Calculated properties

crystal & symmetry & system & theory & result \\
\hline
KNaZn2F6 & Fm-3m & at 6 GPa & HSE03 & theoretical minimum direct band gap 5.643 eV \\
Au2SiP2 & Cmcm & - & MACE-MPA-0 (machine-learned potential) & formation energy from the elements 0.1 eV atom⁻¹ \\